formula; symmetry; system; functional; Ti nearest-neighbour distance in bulk [Å]; q_Löwdin(Ti), bulk [e]
tungsten; Im-3m; Ti substituting for W at a ⟨100⟩ edge dislocation, slip vector ⟨100⟩ on (011), line sense along ⟨011⟩, one defect per 8.9 Å of dislocation length; DFT (PBEsol); 2.73; 0.30